Simulation summary

the asymmetric 40.5° grain boundary (5 -14 3)/(-5 -13 6) (Σ23) in fcc Ag | PBEsol + Landauer transport (remark: the same calculation in r2SCAN missed its lab check) | RA 0.209 fΩ m² | mean reflection coefficient for electrons arriving from the (5 -14 3) grain 15.6 % | mean reflection coefficient for electrons arriving from the (-5 -13 6) grain 15.2 % | area-normalized Landauer conductance 0.7367 ×10¹⁵ S/m²
•Si≡O_3 centre near the polar-face 4H-SiC/SiO₂ interface, depth 4.6 Å in a-SiO₂ from interface 1, on Si-face 4H-SiC (0001) | HSE06 (remark: one site in one model; this method missed its lab check) | ε(+1/0) − E_VBM, 4H-SiC 2.06 eV | ε(0/-1) − E_VBM, 4H-SiC 3.11 eV
gaseous Cr(CO)5(OH2) | ωB97M-V//PBE0-D3(BJ) (remark: a structure keeps a stray imaginary mode) | multiplicity (2S + 1) of the ground state 1
monoclinic ZrO2 (P21/c), Te on O's site, on the O site with 4 Zr neighbours at a mean 2.21 Å, net spin 1 μB at charge +5 and 0 μB at charge +4, in a metastable form at charge +5 | r2SCAN (remark: it has rearranged away from the named sites; one charge is never the lowest (negative U); an unsure charge correction; the host also self-traps holes; such barriers missed their lab check, and real ones can be far lower) | classical thermal barrier for hole capture from the 1D configuration-coordinate model, starting charge state +4 0.10 eV | activation barrier for capture of a hole at charge +4, Marcus model 0.11 eV